Computed values

| compound | symmetry | functional | remark | formation energy [eV atom⁻¹] |
|---|---|---|---|---|
| Mo3Rh2Ni | P-6m2 | PET-OMat-S (machine-learned potential) | - | -0.01 |
| HgAl4P4Te | R3m | SCAN | doubtful: it includes the strain energy of another functional's geometry | -0.54 |
| Zr<sub>3</sub>VC<sub>3</sub>N | R3m | WC | doubtful: it includes the strain energy of another functional's geometry | -1.14 |
| ordered PtS<sub>1.25</sub>Te<sub>0.75</sub> | Pm | MS-PBEl | doubtful: it includes the strain energy of another functional's geometry | -0.28 |